DFT results

Formula & Space group & Method & Remark & Energy relative to the composition-weighted average of GeSi$_2$N$_4$ and HfSi$_2$N$_4$ in their I$\bar{4}$2d forms [meV/atom] \\
\hline
HfGeSi$_4$N$_8$ & I$\bar{4}$, No. 82 & LDA & doubtful: it includes the strain energy of another functional's geometry & 73.00 \\